Calculated properties

clean copper (111) surface, ordered monolayer of the phosphonic acid C8H19O3P (R-PO(OH)2 → RPO3* + H2, R = octyl), 3.64 molecules per square nanometre, with 1 in the computational cell by rev-vdW-DF2 (remark: this kind of calculation missed its lab check) -> monolayer thickness (top atom of the uncoated surface to top atom of the molecules, excluding H) 9.5 Å
clean tungsten (110) surface, ordered monolayer of the thiol C6H5F9S (R-SH → RS* + ½ H2, R = 1H,1H,2H,2H-perfluorohexyl), 2.36 molecules per square nanometre, with 1 in the computational cell by rev-vdW-DF2 (remark: this kind of calculation missed its lab check) -> monolayer thickness (top atom of the uncoated surface to top atom of the molecules, excluding H) 7.7 Å
bare (100) surface of TiN, ordered monolayer of the phosphonic acid C11H25O3P (R-PO(OH)2 → RPO3H* + ½ H2, R = undecyl), 4.48 molecules per square nanometre, with 2 in the computational cell by rev-vdW-DF2 (remark: this kind of calculation missed its lab check) -> monolayer thickness (top atom of the uncoated surface to top atom of the molecules, excluding H) 14.2 Å
bare monoclinic WO3(001), ordered monolayer of the carboxylic acid C3H6O2 (R-COOH → RCOO* + H*, R = ethyl, H* on a surface anion), 3.69 molecules per nm², 2 per cell by rev-vdW-DF2 (remark: this kind of calculation missed its lab check; protons moved, so the layer isn't quite the equation's product) -> monolayer thickness (top atom of the uncoated surface to top atom of the molecules, excluding H) 2.7 Å
bare Ru(0001), ordered monolayer of the thiol C2H6S (R-SH → RS* + ½ H2, R = ethyl), 4.54 molecules per nm², 2 per cell by rev-vdW-DF2 (remark: this kind of calculation missed its lab check) -> monolayer thickness (top atom of the uncoated surface to top atom of the molecules, excluding H) 3.8 Å
bare anatase TiO2(101), ordered monolayer of the sulfonic acid C8H18O3S (R-SO3H → RSO3* + H*, R = octyl, H* on a surface anion), 5.17 molecules per nm², 2 per cell by rev-vdW-DF2 (remark: this kind of calculation missed its lab check) -> monolayer thickness (top atom of the uncoated surface to top atom of the molecules, excluding H) 12.1 Å
bare α-Al2O3(0001), ordered monolayer of the sulfonic acid C18H38O3S (R-SO3H → RSO3* + H*, R = octadecyl, H* on a surface anion), 5.11 molecules per nm², 1 per cell by rev-vdW-DF2 (remark: this kind of calculation missed its lab check) -> monolayer thickness (top atom of the uncoated surface to top atom of the molecules, excluding H) 23.5 Å
bare (111) surface of Cu$_{2}$O, ordered monolayer of the amine C12H27N (R-NH2 → RNH2*, R = dodecyl), 4.84 molecules per square nanometre, with 3 in the computational cell by rev-vdW-DF2 (remark: this kind of calculation missed its lab check; a non-stoichiometric surface may be more stable; not every molecule is bonded to the surface; includes a rearrangement of the surface) -> monolayer thickness (top atom of the uncoated surface to top atom of the molecules, excluding H) 14.5 Å
clean cobalt (0001) surface, ordered monolayer of the thiol C4H10S (R-SH → RS* + ½ H2, R = butyl), 3.81 molecules per square nanometre, with 1 in the computational cell by rev-vdW-DF2 (remark: this kind of calculation missed its lab check) -> monolayer thickness (top atom of the uncoated surface to top atom of the molecules, excluding H) 5.1 Å
bare m-ZrO$_{2}$(-111) surface, ordered monolayer of the thiol C12H10S (R-SH → RS* + H*, R = biphenyl-4-yl, H* on a surface anion), 2.25 molecules per square nanometre, with 1 in the computational cell by rev-vdW-DF2 (remark: this kind of calculation missed its lab check) -> monolayer thickness (top atom of the uncoated surface to top atom of the molecules, excluding H) 5.8 Å
bare monoclinic HfO2(-111), ordered monolayer of the sulfonic acid C12H26O3S (R-SO3H → RSO3* + H*, R = dodecyl, H* on a surface anion), 4.58 molecules per nm², 2 per cell by rev-vdW-DF2 (remark: this kind of calculation missed its lab check) -> monolayer thickness (top atom of the uncoated surface to top atom of the molecules, excluding H) 14.5 Å
clean molybdenum (110) surface, ordered monolayer of the phosphonic acid C12H27O3P (R-PO(OH)2 → RPO3* + H2, R = dodecyl), 3.58 molecules per square nanometre, with 1 in the computational cell by rev-vdW-DF2 (remark: this kind of calculation missed its lab check) -> monolayer thickness (top atom of the uncoated surface to top atom of the molecules, excluding H) 12.8 Å
clean iridium (111) surface, ordered monolayer of the thiol C18H38S (R-SH → RS* + ½ H2, R = octadecyl), 4.49 molecules per square nanometre, with 2 in the computational cell by rev-vdW-DF2 (remark: this kind of calculation missed its lab check) -> monolayer thickness (top atom of the uncoated surface to top atom of the molecules, excluding H) 19.7 Å